Computed values

chalcopyrite AgAlS2 [I-42d] (+2% uniaxial strain along [001], other dimensions held) was studied in DFT-r2SCAN, where its lowest optical phonon at the zone centre (negative if imaginary) equals 40.14 cm⁻¹, its mean electronic relative permittivity equals 5.228, its long-wavelength refractive index (mean over directions) equals 2.287 and its birefringence (extraordinary less ordinary index) equals -0.061. In experiments on unstrained AgAlS2 (chalcopyrite, I-42d), the refractive index is 2.3.

Within DFT-r2SCAN, AsClSr₂ [R-3m] (remark: without LO-TO splitting) is found to have a top optical phonon of 169 cm⁻¹.

BiIn₄N₃ [P-43m] was studied in DFT-r2SCAN, where its density equals 7.339 g/cm³, its mean distance to the nearest neighbour equals 2.318 Å, its lattice constant a equals 5.437 Å, its mean distance from N to its 4 nearest neighbours equals 2.265 Å and its mean distance from Bi to its 4 nearest neighbours equals 2.686 Å.

MgSe₆Zn₅ [Cm] was studied in DFT-HSE06, where its volume equals 24 Å³ per atom.

AlGa₃Sb₄ [Amm2] was studied in DFT-HSE06, where its lattice constant a equals 4.351 Å, its lattice constant b equals 8.695 Å, its lattice constant c equals 12.28 Å, its density equals 5.170 g/cm³, its mean distance to the nearest neighbour equals 2.660 Å and its shortest distance from Ga to its first shell of neighbours equals 2.658 Å.

Within DFT-HSE06, LaYSc2Au4Al4 [C2/m] (on the lattice of LaYSc2Au4Ga4) is found to have a theoretical band gap of 0.0 eV.

RhAsSe [P213] was studied in DFT (LDA), where its static permittivity equals 26.

Within HSE06+BSE, B₂BaMgO₅ [C2] (-1% biaxial strain in the (100) plane) is found to have a binding energy of the lowest direct exciton of 0.891 eV, an energy of the lowest bright exciton of 5.548 eV and a refractive index at 589 nm with excitons of 1.750.

Within r²SCAN+D3(BJ), F₂N₂O₆Zr [P-3m1] (remark: doubtful) is found to have a hole mass (harmonic mean over directions) of 2.525 m_e.

Within SOGGA11, InGaAl4N5As [Cm] is found to have a volume of 13 Å³ per atom.

CoCu₈ [I4/mmm] was studied in PET-OMat-S (machine-learned potential), where its volume equals 12 Å³ per atom.

Within DFT-PBEsol, Hf₂IrMn₃ [R-3m] (remark: not the ground state) is found to have an energy of formation of -0.5 eV per atom.

Within DFT-PBEsol, BaCaAu2AsP [C2/m] is found to have a transverse speed of sound in a polycrystal of 2.137 km/s and an elastic Debye temperature of 248.3 K.

In₂Pd [I4/mcm] was studied in DFT-PBEsol, where its lowest optical phonon at the zone centre (negative if imaginary) equals 78.32 cm⁻¹.

GeSe₃Sr₂ [P-3m1] was studied in MS0, where its mean electron mass equals 0.29 electron masses.

Within DFT (LDA), Rb2ZnGeSe4 [I-42m] is found to have a mean electron mass of 0.44 electron masses.